DFT results

Q: What does HSE give for the In5P4As(100) surface (space group #82) (14.0-Å-thick slab)?
A: The computed band gap is 1.52 eV.

Task: estimate the optB88-vdW result for the (110) surface plane of hafnium aluminum carbide HfAlC2 (space group #123) (9.0-Å-thick slab) (remark: doubtful).
Answer: density of states within about 0.2 eV of the Fermi level 0.573 states/eV per atom

Task: estimate the BLYP+D3(BJ) result for the (100) surface plane of rubidium calcium chloride RbCa2Cl5 (space group #71) (10.5-Å-thick slab).
Answer: ionization potential 5.78 eV

Task: estimate the GGA-PBEsol result for the (001) surface of NiV2O6 (space group C2/c) (8.0 Å film).
Answer: surface energy 0.79 J/m2

Task: estimate the BEEF-vdW result for W-site As in monoclinic WNiO4 (doped with 12.5% arsenic) (remark: not the ground state).
Answer: net spin moment of the cell 15.06 μB and largest spin moment on one atom 1.534 μB

Q: What does HSE give for the (001) surface plane of Ba-Ir-In compound BaIrIn2 (space group #63) (4.0-Å-thick slab)?
A: The computed band gap is 0.00 eV.

Task: estimate the optB88-vdW result for the (001) surface plane of Ca-Ir-Ga compound CaIrGa4 (space group #51) (13.8-Å-thick slab) (remark: doubtful: it includes the strain energy of another functional's geometry).
Answer: surface energy 1.04 J/m2

Task: estimate the GGA-PBEsol result for W2GeSi3 (space group #11).
Answer: density of states within about 0.4 eV of the Fermi level 0.158 states/eV per atom